Calculated properties

With hybrid DFT (HSE06), we obtain for S at the N position in Ge2N6Sr5 (space group #15) (at (0.22, 0.07, 0.44), Wyckoff 8f) a transition level above valence band (+1/-1) of 2.10 eV and a transition level below conduction band (+1/-1) of 0.41 eV.